DFT results

We ran GGA-PBEsol on a single Ta adatom on Au(111) under 1.5% of biaxial tension (remark: the same calculation in r2SCAN+rVV10 missed its lab check on metal adatoms; the adatom is metastable, as it's lower once it enters or rearranges the surface) and found that its adatom binding energy relative to the free atom (negative = bound) is -5.312 eV. We ran r2SCAN+rVV10 on a single Ga adatom on monolayer MoSe2 (remark: this method missed its lab check on metal adatoms; may depend on the cell and k-mesh) and found that its adatom binding energy relative to the free atom (negative = bound) is -1.224 eV. When a lone Hf ad-atom on Rh(111) is calculated with GGA-PBEsol (remark: the same calculation in r2SCAN+rVV10 missed its lab check on metal adatoms), the adatom binding energy relative to the free atom (negative = bound) is -8.242 eV. We ran r2SCAN+rVV10 on a lone Co adatom on the Mg-alloyed Cu(111) surface, with Mg in 25% of top-layer sites (remark: this method missed its lab check on metal adatoms; the added element's arrangement is assumed) and found that its adatom binding energy relative to the free atom (negative = bound) is -3.374 eV.